In experiments on SiO2 (amorphous, silica glass) at ambient pressure, the static permittivity is 3.8 (298 K). Within DFT-PBEsol, pyrite-type silicon dioxide (at a pressure of 3 GPa) is found to have a static dielectric constant of 14.6. Na6OSe2 (P-3m1) was studied in r2SCAN+D4, where its static dielectric constant equals 13.5. Within DFT-PBEsol, Au2KCs3AsP (Pm) (remark: doubtful) is found to have a static dielectric constant of 14.4. Within r2SCAN+D3(BJ), MgGeP2O8 (C2/m) is found to have a static dielectric constant of 8.2. ZnBeTe2 (Pmn21) was studied in DFT-PBEsol, where its static dielectric constant equals 10.1. As measured, unstrained ScSr2SbO6 (tetragonal) has a static permittivity of 12.5 (at 1 MHz). Within DFT (r2SCAN), ScSr2SbO6 (I4/m) (+1.6% (110) biaxial strain, out-of-plane dimension fixed) is found to have a static dielectric constant of 23.8. Be2Cd2S3Se (Amm2) (at a pressure of 5 GPa) was studied in DFT-PBEsol, where its static dielectric constant equals 9.1. Ti2N2O (I4/mmm) was studied in DFT-PBEsol (remark: doubtful), where its static dielectric constant equals 32.3.